Simulation summary

[DFT-PBEsol] CoCu5Ni2 (space group I4/mmm): elastic constant C13 = 169.8 GPa, elastic constant C33 = 231.9 GPa, elastic constant C44 = 117.5 GPa, largest spin moment on one atom = 1.404 μB, Poisson's ratio (Hill average) = 0.339, longitudinal speed of sound in a polycrystal = 5.454 km/s
[DFT-r2SCAN] CaLaCo4As4 (space group P4/mmm): elastic constant C13 = 78.33 GPa, elastic constant C33 = 98.90 GPa, elastic constant C44 = 64.99 GPa, largest spin moment on one atom = 0.926 μB, Poisson's ratio (Hill average) = 0.269, longitudinal speed of sound in a polycrystal = 4.851 km/s
[DFT-r2SCAN] MgCd3SeTe3 (space group P3m1): elastic constant C13 = 28.83 GPa, elastic constant C33 = 70.10 GPa, elastic constant C44 = 11.65 GPa, Poisson's ratio (Hill average) = 0.352, longitudinal speed of sound in a polycrystal = 3.421 km/s, transverse speed of sound in a polycrystal = 1.634 km/s
[DFT-PBEsol] tetragonal perovskite SnTiO3: elastic constant C13 = 61.20 GPa, elastic constant C33 = 56.42 GPa, elastic constant C44 = 28.22 GPa, Poisson's ratio (Hill average) = 0.286, longitudinal speed of sound in a polycrystal = 4.819 km/s, transverse speed of sound in a polycrystal = 2.639 km/s
[DFT-HSE06] V3In (space group P4/mmm): elastic constant C13 = 107.0 GPa, elastic constant C33 = 230.1 GPa, elastic constant C44 = 71.54 GPa, Poisson's ratio (Hill average) = 0.293, longitudinal speed of sound in a polycrystal = 5.893 km/s, transverse speed of sound in a polycrystal = 3.186 km/s
[DFT-r2SCAN] LuAuO2 (space group R-3m): elastic constant C13 = 106.7 GPa, elastic constant C33 = 326.8 GPa, elastic constant C44 = 9.51 GPa, Poisson's ratio (Hill average) = 0.390
[DFT (LDA)] ScNi2Zn (space group P4/mmm), cell parameters taken from TiNi2Zn: elastic constant C13 = 192.9 GPa, elastic constant C33 = 267.2 GPa, elastic constant C44 = 93.25 GPa, Poisson's ratio (Hill average) = 0.379
[DFT-PBEsol] GdCoGe3 (space group I4mm): elastic constant C13 = 71.77 GPa, elastic constant C33 = 185.4 GPa, elastic constant C44 = 48.91 GPa, largest spin moment on one atom = 6.920 μB, Poisson's ratio (Hill average) = 0.285, longitudinal speed of sound in a polycrystal = 4.687 km/s